Calculated properties

LaCu3As2 [P-3m1], on the lattice of LaCu3P2 by vdW-DF → electronic density of states near the Fermi level (within about 0.2 eV) 0.087 states/eV per atom
FeTi2Si2 [C2/m], -2% biaxial strain in the (001) plane by LDA → electronic density of states near the Fermi level (within about 0.2 eV) 0.513 states/eV per atom, E(ε) − E(0) 13.74 meV per atom, average of the two in-plane principal stresses (tension taken as positive) -8.210 GPa
SnSc₃ [Pm3̄m] by TM → electronic density of states near the Fermi level (within about 0.2 eV) 2.015 states/eV per atom, ⟨vF⟩ 1.955 10⁵ m/s
CuZn₇ [Fmmm], -4.5% biaxial strain in the (010) plane by TASK (remark: doubtful: the k-mesh, or the interpolation on it, may be too coarse) → electronic density of states near the Fermi level (within about 0.2 eV) 0.236 states/eV per atom
Pd4Cd3Ag2 [Immm] by v2-sregTM → electronic density of states near the Fermi level (within about 0.2 eV) 0.322 states/eV per atom
AgFeO₄ [I4̄], +0.8% biaxial strain in the (100) plane by r2SCAN+rVV10 → electronic density of states near the Fermi level (within about 0.2 eV) 0.359 states/eV per atom, spin polarisation of the electronic states near the Fermi level 62.91 %, largest single-site spin moment (m_max) 1.101 μ_B
Sn₂AuPd [P3̄m1], at 2 GPa by PBEsol → electronic density of states near the Fermi level (within about 0.2 eV) 0.345 states/eV per atom, ⟨vF⟩ 9.565 10⁵ m/s, G_VRH 29.27 GPa, Hill-averaged Young's modulus 81.09 GPa, elastic stiffness coefficient c11 139.7 GPa, elastic stiffness coefficient c12 111.6 GPa
metallic silver [Fm3̄m] by LDA → electronic density of states near the Fermi level (within about 0.2 eV) 0.256 states/eV per atom, ⟨vF⟩ 14.47 10⁵ m/s
Ag₄Au₃ [Immm], +2.25% uniaxial strain along [100], other dimensions held by PBEsol → electronic density of states near the Fermi level (within about 0.2 eV) 0.258 states/eV per atom, E(ε) − E(0) 4.352 meV per atom, applied uniaxial stress (σ > 0 for tension) 3.741 GPa
CsCl-type lead monosulfide, at 1.5 GPa by LDA (remark: doubtful) → electronic density of states near the Fermi level (within about 0.2 eV) 0.408 states/eV per atom
NiCoTa [Cmcm] by PBEsol → electronic density of states near the Fermi level (within about 0.2 eV) 0.741 states/eV per atom, G_VRH 94.68 GPa, Hill-averaged Young's modulus 252.5 GPa, νH 0.334, polycrystalline longitudinal elastic wave velocity vl 5.379 km/s, polycrystalline shear wave velocity 2.688 km/s
CSi7 [P-4m2], +3% uniaxial strain along [110] by PBEsol → electronic density of states near the Fermi level (within about 0.2 eV) 0.058 states/eV per atom, E(ε) − E(0) 6.674 meV per atom, applied uniaxial stress (σ > 0 for tension) 4.226 GPa
Pd₂NiLa₃Mg₃ [P6̄2m], +2% biaxial strain in the (10-10) plane by r2SCAN+SOC → electronic density of states near the Fermi level (within about 0.2 eV) 0.746 states/eV per atom
PdCu₂Cr [Fm3̄m] by r²SCAN (remark: not the ground state) → electronic density of states near the Fermi level (within about 0.2 eV) 0.607 states/eV per atom, ⟨vF⟩ 3.884 10⁵ m/s, spin polarisation of the electronic states near the Fermi level 43.46 %, G_VRH 33.83 GPa, Hill-averaged Young's modulus 94.06 GPa, elastic stiffness coefficient c11 147.1 GPa
RuVHf₂ [P4/mmm], on the lattice of Hf2TaRu by WC → electronic density of states near the Fermi level (within about 0.2 eV) 1.319 states/eV per atom, ⟨vF⟩ 3.091 10⁵ m/s
Co2Ag3Ir3 [Amm2] by SCAN+rVV10 → electronic density of states near the Fermi level (within about 0.2 eV) 0.931 states/eV per atom, spin polarisation of the electronic states near the Fermi level -1.02 %, largest single-site spin moment (m_max) 2.029 μ_B
Nb5Mo3 [P4/mmm] by PBEsol (remark: doubtful: the k-mesh, or the interpolation on it, may be too coarse) → electronic density of states near the Fermi level (within about 0.2 eV) 0.782 states/eV per atom
Cd₂TlCsSb₂ [P3̄m1], on the lattice of CsTlZn2Sb2 by PBEsol → electronic density of states near the Fermi level (within about 0.2 eV) 0.096 states/eV per atom
MnFe4Pd2Ni [P4/mmm], +2.4% uniaxial strain along [100] by r²SCAN → electronic density of states near the Fermi level (within about 0.2 eV) 0.657 states/eV per atom, spin polarisation of the electronic states near the Fermi level -60.09 %, largest single-site spin moment (m_max) 3.571 μ_B, E(ε) − E(0) 4.585 meV per atom, applied uniaxial stress (σ > 0 for tension) 4.317 GPa
CuGeSbSe [R3m] by r²SCAN → electronic density of states near the Fermi level (within about 0.2 eV) 0.098 states/eV per atom
Cd₃Au₄La [P4/mmm] by MS-B86bl → electronic density of states near the Fermi level (within about 0.2 eV) 0.400 states/eV per atom
Cu₃Au₄ [I4/mmm] by PBEsol → electronic density of states near the Fermi level (within about 0.2 eV) 0.302 states/eV per atom
Ga₂FeCe [Cmcm] by optB86b-vdW → electronic density of states near the Fermi level (within about 0.2 eV) 1.212 states/eV per atom
InNiAuAg [P3m1] by r²SCAN → electronic density of states near the Fermi level (within about 0.2 eV) 0.503 states/eV per atom, ⟨vF⟩ 5.878 10⁵ m/s